compound & space group & theory & remark & formation energy from the elements [eV atom⁻¹] & measured \\
\hline
tetragonal MgZrRuAu & P4mm & GGA-PBEsol & - & -0.5 & - \\
tetragonal Tl$_2$SbBi & I$\bar{4}$2d & r2SCAN+rVV10 & - & 0.2 & - \\
monoclinic NaSr$_2$AcTe$_3$Se & Pm & MACE-MPA-0 (machine-learned potential) & - & -1.7 & - \\
trigonal LiInAs & P$\bar{3}$m1 & GGA-PBEsol & - & -0.4 & - \\
trigonal Hf$_2$TiSiC$_4$ & P3m1 & r²SCAN & - & -0.3 & - \\
orthorhombic YScInN$_3$ & Imm2 & GGA-PBEsol & - & -1.2 & - \\
monoclinic In$_3$AlN$_3$As & Pm & HSE06 & - & -0.1 & - \\
monoclinic Pt$_2$SiGe$_2$ & Cm & HSE06 & - & -0.3 & - \\
monoclinic SnPb$_5$S$_2$Te$_4$ & Cm & r²SCAN & - & -0.5 & - \\
HfAuZnIn & F-43m & GGA-PBEsol & - & -0.2 & - \\
tetragonal In$_2$Al$_2$PSb$_3$ & P$\bar{4}$m2 & r²SCAN & - & -0.3 & - \\
hexagonal TiVS$_2$Te$_2$ & P$\bar{6}$m2 & r2SCAN+rVV10 & - & -0.9 & - \\
monoclinic Pb$_4$S$_3$O & Pm & rVV10 & - & -0.7 & - \\
trigonal Ca$_3$Ga$_3$Ge$_2$SbO$_{14}$ & P321 & HSE06 & - & -2.2 & - \\
SrCaHf2O6 & Imm2 & MACE-MPA-0 (machine-learned potential) & - & -3.5 & - \\
Ni2MoWGe4Si4 & C222 & r²SCAN & - & 0.2 & - \\
monoclinic TaNbPt$_2$Pd$_8$ & C2/m & rev-vdW-DF2 & doubtful: it includes the strain energy of another functional's geometry & -0.4 & - \\
InCu2SiS4 & I-42m & HSE06 & doubtful: it includes the strain energy of another functional's geometry & -0.5 & - \\
Pb2CdSn3S6 & C2/m & PET-MAD-S 1.6 (machine-learned potential) & - & -0.6 & - \\
tetragonal ZnWO$_4$ & I4$_1$/a & N12 & - & -1.8 & ZnWO4 (sanmartinite, P2/c): formation enthalpy -294.6 kcal/mol (298 K) \\
tetragonal OsCuAl & P4/nmm & GGA-PBEsol & - & -0.2 & - \\
MoNi2P2 & P-3m1 & mBEEF & - & -0.4 & - \\
hexagonal WSiC$_2$ & P6$_3$mc & r²SCAN & - & 0.2 & - \\
CaGeP2 & I-42d & MS0 & - & -0.6 & - \\